Compound; Space group; Case; Theory; Remark; Result
cubic elemental silicon; Fd-3m; substitutional Zr on the Si site at the 90° Shockley partial dislocation, Burgers vector 1/6⟨112⟩, line along ⟨110⟩, glide plane (111), core structure: glide set, with the single-period reconstruction, one defect per 15.4 Å of line; HSE06 on r²SCAN geometries; not checked against measurements; "most stable charge state at the dislocation core with the Fermi level at mid-gap 0.00 e; ground-state charge of the defect in bulk material away from the dislocation, EF at the middle of the band gap 0.00 e; Fermi level above the bulk VBM at which the defect at the core changes between charge states 0 and -2 0.90 eV"
interstitial Co atom in a-SiO2 with an OH:Si ratio of 1:6; -; EF − E_VBM = Eg/2; r²SCAN+rVV10 on r²SCAN geometries; "not checked against measurements; the glass is a bond-switching model"; q of the most stable charge state 0.00 e
cubic gallium monoarsenide; F-43m; interstitial H atom at the Ga-type core of a perfect 60-degree dislocation, Burgers vector 1/2⟨110⟩, line along ⟨110⟩, glide plane (111), core structure: glide set, with a 5/7 ring and a single period, one defect per 16.0 Å of line; HSE06 on r²SCAN geometries; not checked against measurements; "most stable charge state at the dislocation core with the Fermi level at mid-gap -1 e; ground-state charge of the defect in bulk material away from the dislocation, EF at the middle of the band gap 1 e; charge transition level ε(+1/-1) in the bulk, relative to the VBM 0.92 eV"
Au atom dissolved interstitially in amorphous La2O3; -; EF − E_VBM = Eg/2; PBEsol on r²SCAN geometries; "not checked against measurements; a learned potential made the glass"; q of the most stable charge state 1 e
one Ir interstitial in carbon-doped oxide (SiCOH) with one in four bridges being CH2; -; EF − E_VBM = Eg/2; HSE06 on r²SCAN geometries; "not checked against measurements; the glass is a bond-switching model"; q of the most stable charge state 0.00 e
cubic boron nitride; F-43m; nickel on the boron site at the undissociated screw dislocation, 1/2⟨110⟩ Burgers vector, ⟨110⟩ line direction, most stable core configuration found, defect spacing 10.2 Å along the line; HSE06 on r²SCAN geometries; not checked against measurements; "most stable charge state at the dislocation core with the Fermi level at mid-gap -1 e; ground-state charge of the defect in bulk material away from the dislocation, EF at the middle of the band gap -1 e; Fermi level above the bulk VBM at which the defect at the core changes between charge states 0 and -1 2.48 eV; charge transition level ε(+1/0) in the bulk, relative to the VBM 0.13 eV; charge transition level ε(0/-1) in the bulk, relative to the VBM 2.73 eV; charge transition level ε(-1/-2) in the bulk, relative to the VBM 5.11 eV"
an extra Ti atom in amorphous SiOₓ with x = 1.5; -; Fermi level at mid-gap; PBEsol on r²SCAN geometries; "not checked against measurements; the glass is a bond-switching model; charge or spin leaves the guest in some cells"; q of the most stable charge state 1 e
Rh atom dissolved interstitially in amorphous La2Si2O7; -; EF − E_VBM = Eg/2; PBEsol on r²SCAN geometries; "not checked against measurements; a learned potential made the glass"; q of the most stable charge state 1 e